Calculated properties

Within r²SCAN, a (110) slab of Nb1 Ni4 Rh1 (space group F4̄3m, #216) (terminated by 2 Ni, with NbNi₂Rh beneath and, on the other side, NbNi₂Rh-terminated, with 2 Ni beneath) is found to have an avg. surface energy γ_s of 2.60 J m-2 and an average isotropic surface stress (positive = tensile) of 2.1 N/m.
The (110) surface of Bi3PdO7 (space group C2221) (ending in 2 O over O and, on the other side, ending in 2 O over 2 O and 2 Bi) was studied in r²SCAN, where its avg. surface energy γ_s equals 0.57 J m-2 and its average isotropic surface stress (positive = tensile) equals 1.0 N/m.
Within r²SCAN+rVV10, a (101̄1) slab of Ag1 Au1 Ba2 P2 (space group P6̄m2, #187) (terminated by half a layer of Ba, with Ag beneath and, on the other side, terminated by half a layer of Ba, with Au beneath) is found to have an avg. surface energy γ_s of 0.87 J m-2 and an average isotropic surface stress (positive = tensile) of 0.1 N/m.
Within r²SCAN, a (101̄0) slab of La1 Rh3 Si2 (space group P6/mmm, #191) (Si-terminated, with 2 Rh beneath and, on the other side, LaRh-terminated, with Si beneath) is found to have an avg. surface energy γ_s of 1.98 J m-2 and an average isotropic surface stress (positive = tensile) of 1.7 N/m.
A (101̄4) slab of pilsenite (Bi₄Te₃) (Te-terminated, with Bi beneath and, on the other side, Bi-terminated, with Bi beneath) was studied in r²SCAN+rVV10, where its avg. surface energy γ_s equals 0.51 J m-2 and its average isotropic surface stress (positive = tensile) equals 0.3 N/m.
Within r²SCAN, a (001) slab of Cu1 La2 Pt4 Si3 (space group P4̄m2, #115) (Si-terminated, with 2 Pt beneath and, on the other side, La-terminated, with Pt beneath) is found to have an avg. surface energy γ_s of 1.50 J m-2 and an average isotropic surface stress (positive = tensile) of 0.6 N/m.
Within r²SCAN, a (101) slab of Mn1 O4 Ru1 (space group I4₁md, #109) (Mn-terminated, with O beneath and, on the other side, O-terminated, with RuO₂ beneath) is found to have an avg. surface energy γ_s of 1.76 J m-2 and an average isotropic surface stress (positive = tensile) of -1.2 N/m.
Within r²SCAN, a (101̄0) slab of Co6 La1 Si4 (space group P6̄m2, #187) (terminated by half a layer of La, with Co beneath and, on the other side, terminated by half a layer of La, with 2 Co beneath) is found to have an avg. surface energy γ_s of 2.02 J m-2 and an average isotropic surface stress (positive = tensile) of 1.6 N/m.
A (0001) slab of Er5 Ni1 Pb3 (space group P6₃/mcm, #193) (Er₂Ni-terminated, with Er₃Pb₃ beneath and, on the other side, Er₃Pb₃-terminated, with Er₂Ni beneath) was studied in r²SCAN, where its avg. surface energy γ_s equals 1.13 J m-2 and its average isotropic surface stress (positive = tensile) equals 0.3 N/m.
The (100) surface of Na14LiBa14N6 (space group Fm-3m) (ending in 4 Na over Ba and, on the other side, ending in N over 4 Ba) was studied in r²SCAN, where its avg. surface energy γ_s equals 0.26 J m-2 and its average isotropic surface stress (positive = tensile) equals 0.2 N/m.
A (010) slab of Co2 Sn8 Sr1 (space group Cccm, #66) (terminated by 2 Sn, with 2 Sn and Sn beneath and, on the other side, terminated by 2 Sn, with Sn beneath) was studied in r²SCAN, where its avg. surface energy γ_s equals 0.61 J m-2 and its average isotropic surface stress (positive = tensile) equals 0.7 N/m.
Within r²SCAN, a (211) slab of cubic Mg₃P₂ (terminated by half a layer of Mg₂P₂, with MgP beneath) is found to have an avg. surface energy γ_s of 1.06 J m-2, an occupied surface-state level above the bulk VBM of 0.94 eV, an unoccupied surface-state position below the conduction band edge of 0.31 eV and an average isotropic surface stress (positive = tensile) of -0.1 N/m.
A (001) slab of Cd3 S1 Se2 (space group Cc, #9) (terminated by 2 Cd, with Se₂S beneath and, on the other side, Cd-terminated, with Se₂S beneath) was studied in r²SCAN+rVV10, where its avg. surface energy γ_s equals 0.79 J m-2 and its average isotropic surface stress (positive = tensile) equals 0.5 N/m.
Within r²SCAN, a (010) slab of Mn6 N1 (space group C2/m, #12) (terminated by 2 Mn, with 2 Mn beneath and, on the other side, Mn₂N-terminated, with 2 Mn beneath) is found to have an avg. surface energy γ_s of 1.69 J m-2 and an average isotropic surface stress (positive = tensile) of 0.8 N/m.
Within r²SCAN+rVV10, the (010) surface of Sr5Al2As6 (space group Pbam) (ending in Sr over Sr and As and, on the other side, ending in Sr over As) is found to have an avg. surface energy γ_s of 0.94 J m-2 and an average isotropic surface stress (positive = tensile) of -0.2 N/m.
A (11̄0) slab of Ir1 Ru2 V1 (space group P1, #1) (Ir1 Ru2 V1-terminated, with Ir1 Ru2 V1 beneath) was studied in r²SCAN, where its avg. surface energy γ_s equals 2.61 J m-2 and its average isotropic surface stress (positive = tensile) equals 2.9 N/m.